{"compound": "PtCuAl3", "space_group": "P3m1, no. 156", "system": "at a (0001) biaxial strain of +2%", "method": "PBE", "cell parameter a [angstrom]": 4.325, "lattice parameter c [angstrom]": 5.036}
{"compound": "Sc5In3N8", "space_group": "Cm", "method": "PBE", "cell parameter a [angstrom]": 14.15, "length of lattice vector b [angstrom]": 3.257, "lattice parameter c [angstrom]": 10.75}
{"compound": "In2Te2S", "space_group": "Cm", "system": "Sn substituting for In (next to 1 S and 3 Te), 1 in 12", "method": "r2SCAN", "remark": "doubtful: it includes the strain energy of another functional's geometry", "substitution energy E_sub [eV]": 1.32}
{"compound": "YThNi4B4C2", "space_group": "Cmmm, no. 65", "method": "SevenNet-0 (machine-learned potential)", "bulk modulus B [GPa]": 199}
{"compound": "ordered In0.5Ga0.5Se", "space_group": "P63mc, no. 186", "method": "LDA", "volume [Å³ per atom]": 25.6}
{"compound": "ordered NaAgSe0.5Te0.25S0.25", "space_group": "I4mm, no. 107", "method": "PET-OMAD-S (machine-learned potential)", "bulk modulus B [GPa]": 37}
{"compound": "BaPd2SbBi", "space_group": "Pmm2", "method": "PBE", "cell parameter a [angstrom]": 4.869, "length of lattice vector b [angstrom]": 4.878, "lattice parameter c [angstrom]": 10.97}
{"compound": "NaTl", "system": "(001) thin film, approx. thickness 8 Å, Ag instead of the outermost Na", "method": "PBEsol", "vacuum work function [eV]": 3.85}
{"compound": "AgPt", "space_group": "P4/mmm, no. 123", "method": "PBEsol", "ρλ along the c-axis [10⁻¹⁶ Ω m²]": 15.07}
{"compound": "antifluorite K2O(110) slab", "space_group": "Fm-3m, no. 225", "system": "film thickness 9.0 Å", "method": "r2SCAN", "electron affinity (EA) [eV]": 1.07}
{"compound": "Ti3MoN2", "space_group": "Imm2, no. 44", "method": "PET-MAD-S 1.6 (machine-learned potential)", "lowest optical phonon frequency at Γ (imaginary shown as negative) [1/cm]": 178.2}
{"compound": "Hf2TiS6", "space_group": "C2/m, no. 12", "system": "free-standing 2D crystal, 2-layer stack", "method": "PBE+D3(BJ)", "hole eff. mass (directional harmonic avg.) [m_0]": 0.222}
{"compound": "NiZnAl4", "space_group": "I422, no. 97", "system": "Fe_Ni defect, site fraction 1/4", "method": "PBEsol", "average DOS within approximately ±0.4 eV of the Fermi level [states/eV per atom]": 0.403}
{"compound": "Ge3SSeTe", "space_group": "Cm, no. 8", "system": "Sb_Se defect, site fraction 1/4", "method": "SevenNet-l3i5 (machine-learned potential)", "substitution energy E_sub [eV]": 1.00}
{"compound": "AlCu", "space_group": "R-3m", "system": "neutral Al-on-Cu antisite, 32-atom cell", "method": "PBEsol", "mean outward relaxation of the nearest neighbours around the defect [angstrom]": 0.026, "maximum displacement of a host atom from its unrelaxed position [angstrom]": 0.078}
{"compound": "ordered Hf0.5Zr0.5O2(110) slab", "space_group": "I41/a, no. 88", "system": "film thickness 5.3 Å", "method": "r2SCAN", "theoretical direct band gap [eV]": 3.331}